c-Si, Os at an interstitial site (Os_i), net spin 1 μB at charge +1 and 2 μB at charge 0 | HISS | mass-weighted displacement ΔQ between the charge states (+1/0): 0.69 amu^½ Å | largest displacement of an atom between the charge states (+1/0): 0.04 Å
monoclinic HfO2, C at an interstitial site (C_i), net spin 1 μB at charge +3 and 0 μB at charge +2, in a metastable form at charge +2 | DD-r2SCAN (remark: one charge is never the lowest (negative U)) | mass-weighted displacement ΔQ between the charge states (+3/+2): 3.29 amu^½ Å | largest displacement of an atom between the charge states (+3/+2): 0.31 Å
α-Al2O3 (R-3c), Cr-on-Al substitution (CrAl), net spin 4 μB at charge -1 and 5 μB at charge -2 | r²SCAN | mass-weighted displacement ΔQ between the charge states (-1/-2): 3.52 amu^½ Å | largest displacement of an atom between the charge states (-1/-2): 0.43 Å
InGaZnO4 (indium gallium zinc oxide) (P2/m), O vacancy complexed with an O vacancy (VO–VO), with its cations ordered, on the O site with 3 In + 1 Zn neighbours at a mean 2.12 Å and the O site with 3 In + 1 Zn neighbours at a mean 2.12 Å, net spin 1 μB at charge +1 and 0 μB at charge 0, in a metastable form at charge 0 | r²SCAN (remark: one charge is never the lowest (negative U); one charge would lose its carrier to a band) | mass-weighted displacement ΔQ between the charge states (+1/0): 7.54 amu^½ Å | largest displacement of an atom between the charge states (+1/0): 0.57 Å
wurtzite GaN (P63mc), Pt on Ga's site, net spin 2 μB at charge +1 and 3 μB at charge 0 | HSE | mass-weighted displacement ΔQ between the charge states (+1/0): 1.72 amu^½ Å | largest displacement of an atom between the charge states (+1/0): 0.18 Å
low quartz (SiO2), Ir at an interstitial site (Ir_i), net spin 2 μB at charge +1 and 1 μB at charge 0, in a metastable form at charge +1 | HISS | mass-weighted displacement ΔQ between the charge states (+1/0): 9.31 amu^½ Å | largest displacement of an atom between the charge states (+1/0): 0.55 Å
4H-SiC, Cu-on-Si substitution (CuSi), on the hexagonal site of Si, net spin 3 μB at charge 0 and 2 μB at charge -1 | DD-r2SCAN | mass-weighted displacement ΔQ between the charge states (0/-1): 0.79 amu^½ Å | largest displacement of an atom between the charge states (0/-1): 0.06 Å
sinoite (Si2N2O), Zn-on-Si substitution (ZnSi), net spin 1 μB at charge -1 and 0 μB at charge -2 | HSE | mass-weighted displacement ΔQ between the charge states (-1/-2): 1.49 amu^½ Å | largest displacement of an atom between the charge states (-1/-2): 0.14 Å
HfSiO4 (I41/amd), vacancy of O, net spin 1 μB at charge +1 and 0 μB at charge 0 | r²SCAN (remark: one charge is never the lowest (negative U)) | mass-weighted displacement ΔQ between the charge states (+1/0): 3.19 amu^½ Å | largest displacement of an atom between the charge states (+1/0): 0.25 Å
monoclinic ZrO2 (P21/c), Cr on Zr's site, net spin 0 μB at charge +2 and 1 μB at charge +1 | r²SCAN (remark: the same atoms are lower as another defect; the spin is unsure) | mass-weighted displacement ΔQ between the charge states (+2/+1): 2.54 amu^½ Å | largest displacement of an atom between the charge states (+2/+1): 0.33 Å
wurtzite AlN (P63mc), Ge on N's site, net spin 0 μB at charge +5 and 1 μB at charge +4 | HSE (remark: one charge is never the lowest (negative U); an unsure charge correction) | mass-weighted displacement ΔQ between the charge states (+5/+4): 8.53 amu^½ Å | largest displacement of an atom between the charge states (+5/+4): 0.83 Å
beta-Si3N4, Pt-on-Si substitution (PtSi), net spin 1 μB at charge +1 and 0 μB at charge 0 | DD-r2SCAN | mass-weighted displacement ΔQ between the charge states (+1/0): 1.58 amu^½ Å | largest displacement of an atom between the charge states (+1/0): 0.09 Å
zinc-blende Si0.5Ge0.5, Pd-on-Si substitution (PdSi), an ordered alloy, net spin 1 μB at charge +1 and 0 μB at charge 0 | DD-r2SCAN (remark: the same atoms are lower as another defect; the spin is unsure) | mass-weighted displacement ΔQ between the charge states (+1/0): 2.29 amu^½ Å | largest displacement of an atom between the charge states (+1/0): 0.10 Å
monoclinic Ga2O3, O vacancy complexed with an O vacancy (VO–VO), on the O site with 3 Ga neighbours at a mean 1.87 Å and the O site with 3 Ga neighbours at a mean 1.87 Å, net spin 1 μB at charge +1 and 0 μB at charge 0, in a metastable form at charge +1 | HSE (remark: one charge is never the lowest (negative U)) | mass-weighted displacement ΔQ between the charge states (+1/0): 3.36 amu^½ Å | largest displacement of an atom between the charge states (+1/0): 0.24 Å
diamond-cubic Ge (Fd-3m), Ir on Ge's site, net spin 1 μB at charge 0 and 0 μB at charge -1 | DD-r2SCAN (remark: the spin is unsure) | mass-weighted displacement ΔQ between the charge states (0/-1): 3.46 amu^½ Å | largest displacement of an atom between the charge states (0/-1): 0.14 Å